DFT results

scalar-relativistic CCSD(T) gives a free pair of neutral lithium and magnesium atoms (lowest-energy electronic solution found, vs. two non-interacting atoms) (remark: not checked against measurements) an interaction potential at an internuclear distance of 2 Å of 1.328 eV, an interaction potential at an internuclear distance of 2.2 Å of 0.641 eV, an interaction potential at an internuclear distance of 2.4 Å of 0.230 eV and an interaction potential at an internuclear distance of 2.6 Å of 0.005 eV.
scalar-relativistic MP2 gives a free pair of neutral argon and tin atoms (lowest-energy electronic solution found, vs. two non-interacting atoms) (remark: not checked against measurements) an interaction potential at an internuclear distance of 0.6 Å of 962.2 eV, an interaction potential at an internuclear distance of 0.7 Å of 569.8 eV, an interaction potential at an internuclear distance of 0.8 Å of 349.0 eV, an interaction potential at an internuclear distance of 0.9 Å of 224.7 eV, an interaction potential at an internuclear distance of 1 Å of 150.7 eV and an interaction potential at an internuclear distance of 1.1 Å of 103.5 eV.
scalar-relativistic r2SCAN gives a free pair of neutral nitrogen and bismuth atoms (lowest-energy electronic solution found, vs. two non-interacting atoms) (remark: not checked against measurements) an interaction potential at an internuclear distance of 0.2 Å of 9176.9 eV, an interaction potential at an internuclear distance of 0.25 Å of 5726.8 eV, an interaction potential at an internuclear distance of 0.3 Å of 3730.8 eV, an interaction potential at an internuclear distance of 0.35 Å of 2526.5 eV, an interaction potential at an internuclear distance of 0.4 Å of 1778.4 eV and an interaction potential at an internuclear distance of 0.45 Å of 1289.1 eV.
scalar-relativistic PBE0 gives an isolated pair of neutral P and Cr atoms (lowest electronic state found, relative to the separate atoms) (remark: not checked against measurements) an interaction potential at an internuclear distance of 1.8 Å of -0.711 eV and an interaction potential at an internuclear distance of 2 Å of -1.827 eV.
scalar-relativistic CCSD(T) gives a free pair of neutral cobalt and bismuth atoms (lowest-energy electronic solution found, vs. two non-interacting atoms) (remark: not checked against measurements; lacks spin-orbit coupling, which matters here) an interaction potential at an internuclear distance of 1 Å of 196.7 eV, an interaction potential at an internuclear distance of 1.1 Å of 126.3 eV, an interaction potential at an internuclear distance of 1.4 Å of 33.79 eV, an interaction potential at an internuclear distance of 1.5 Å of 21.28 eV, an interaction potential at an internuclear distance of 1.6 Å of 13.13 eV and an interaction potential at an internuclear distance of 2.2 Å of -0.529 eV.
scalar-relativistic ωB97M-V gives a free pair of neutral fluorine and rhenium atoms (lowest-energy electronic solution found, vs. two non-interacting atoms) (remark: not checked against measurements) an interaction potential at an internuclear distance of 0.5 Å of 985.2 eV, an interaction potential at an internuclear distance of 0.6 Å of 532.8 eV and an interaction potential at an internuclear distance of 0.7 Å of 293.7 eV.
scalar-relativistic LDA gives a free pair of neutral nickel and thallium atoms (lowest-energy electronic solution found, vs. two non-interacting atoms) (remark: not checked against measurements; lacks spin-orbit coupling, which matters here) an interaction potential at an internuclear distance of 1.6 Å of 9.068 eV, an interaction potential at an internuclear distance of 1.8 Å of 1.372 eV, an interaction potential at an internuclear distance of 2 Å of -1.579 eV and an interaction potential at an internuclear distance of 2.2 Å of -2.574 eV.
scalar-relativistic ωB97M-V gives a free pair of neutral niobium and tellurium atoms (lowest-energy electronic solution found, vs. two non-interacting atoms) (remark: not checked against measurements) an interaction potential at an internuclear distance of 0.8 Å of 614.0 eV, an interaction potential at an internuclear distance of 0.9 Å of 386.2 eV, an interaction potential at an internuclear distance of 1 Å of 253.4 eV, an interaction potential at an internuclear distance of 1.1 Å of 170.0 eV, an interaction potential at an internuclear distance of 1.2 Å of 114.8 eV and an interaction potential at an internuclear distance of 1.3 Å of 77.95 eV.
scalar-relativistic r2SCAN gives an isolated pair of neutral Al and Ir atoms (lowest electronic state found, relative to the separate atoms) (remark: not checked against measurements; lacks spin-orbit coupling, which matters here) an interaction potential at an internuclear distance of 0.9 Å of 179.3 eV, an interaction potential at an internuclear distance of 1 Å of 112.1 eV, an interaction potential at an internuclear distance of 1.1 Å of 70.06 eV, an interaction potential at an internuclear distance of 1.2 Å of 43.26 eV, an interaction potential at an internuclear distance of 1.3 Å of 26.40 eV and an interaction potential at an internuclear distance of 1.4 Å of 15.68 eV.
scalar-relativistic MP2 predicts that a free pair of neutral beryllium and manganese atoms (lowest-energy electronic solution found, vs. two non-interacting atoms) (remark: not checked against measurements) has an interaction potential at an internuclear distance of 2 Å of 1.479 eV and an interaction potential at an internuclear distance of 2.2 Å of 0.989 eV.
scalar-relativistic r2SCAN predicts that a free pair of neutral oxygen and platinum atoms (lowest-energy electronic solution found, vs. two non-interacting atoms) (remark: not checked against measurements; lacks spin-orbit coupling, which matters here) has an interaction potential at an internuclear distance of 0.8 Å of 158.7 eV, an interaction potential at an internuclear distance of 0.9 Å of 91.29 eV, an interaction potential at an internuclear distance of 1 Å of 51.86 eV, an interaction potential at an internuclear distance of 1.1 Å of 27.90 eV, an interaction potential at an internuclear distance of 1.2 Å of 13.25 eV and an interaction potential at an internuclear distance of 1.3 Å of 4.470 eV.
scalar-relativistic CCSD(T) predicts that a single gas-phase pair of neutral Fe atoms (lowest-energy electronic solution found, vs. two non-interacting atoms) (remark: not checked against measurements; less sure, as one determinant describes the pair poorly) has an interaction potential at an internuclear distance of 1.6 Å of 2.556 eV, an interaction potential at an internuclear distance of 1.8 Å of 0.723 eV and an interaction potential at an internuclear distance of 2 Å of -0.272 eV.
scalar-relativistic r2SCAN predicts that a free pair of neutral neon and palladium atoms (lowest-energy electronic solution found, vs. two non-interacting atoms) (remark: not checked against measurements) has an interaction potential at an internuclear distance of 0.5 Å of 908.7 eV, an interaction potential at an internuclear distance of 0.6 Å of 502.3 eV, an interaction potential at an internuclear distance of 0.7 Å of 294.1 eV, an interaction potential at an internuclear distance of 0.8 Å of 180.6 eV, an interaction potential at an internuclear distance of 0.9 Å of 113.9 eV and an interaction potential at an internuclear distance of 1 Å of 72.23 eV.
scalar-relativistic LDA gives an isolated pair of neutral B and Bi atoms (lowest electronic state found, relative to the separate atoms) (remark: not checked against measurements; lacks spin-orbit coupling, which matters here) an interaction potential at an internuclear distance of 1.4 Å of 6.806 eV, an interaction potential at an internuclear distance of 1.5 Å of 2.801 eV, an interaction potential at an internuclear distance of 1.6 Å of 0.212 eV, an interaction potential at an internuclear distance of 1.8 Å of -2.295 eV and an interaction potential at an internuclear distance of 2 Å of -3.121 eV.
scalar-relativistic Hartree-Fock predicts that a free pair of neutral manganese and rubidium atoms (lowest-energy electronic solution found, vs. two non-interacting atoms) (remark: not checked against measurements) has an interaction potential at an internuclear distance of 2 Å of 6.202 eV, an interaction potential at an internuclear distance of 2.2 Å of 4.086 eV, an interaction potential at an internuclear distance of 2.4 Å of 2.788 eV, an interaction potential at an internuclear distance of 2.6 Å of 1.943 eV, an interaction potential at an internuclear distance of 2.8 Å of 1.348 eV and an interaction potential at an internuclear distance of 3 Å of 0.881 eV.
scalar-relativistic ωB97M-V predicts that a free pair of neutral molybdenum and lanthanum atoms (lowest-energy electronic solution found, vs. two non-interacting atoms) (remark: not checked against measurements) has an interaction potential at an internuclear distance of 0.8 Å of 640.5 eV, an interaction potential at an internuclear distance of 0.9 Å of 405.1 eV, an interaction potential at an internuclear distance of 1 Å of 258.7 eV, an interaction potential at an internuclear distance of 1.1 Å of 163.7 eV, an interaction potential at an internuclear distance of 1.2 Å of 103.8 eV and an interaction potential at an internuclear distance of 1.3 Å of 65.02 eV.